Simulation summary

Calculations on rhombohedral Li6CaHfO6 (R3, rhombohedral) with r2SCAN yield a volume per atom of 10 Å3/atom.